Q: What does PBEsol give for CuNiO2 (space group C2/m, no. 12)?
A: The volume is 9.3 Å³ per atom.

Task: estimate the r2SCAN result for TaCo3(0001) (space group P6_3/mmc, no. 194) (4.1 Å thin film).
Answer: magnetic moment 0.72 μB per atom

Q: What does SevenNet-l3i5 (machine-learned potential) give for CsRh2As2 (space group I4/mmm, no. 139)?
A: The volume is 24.9 Å³ per atom.

Q: What does TPSS give for ordered Hf0.5Zr2.5Ru2 (space group P4/mmm, no. 123)?
A: The density of states within about 0.4 eV of the Fermi level is 0.598 states/eV per atom.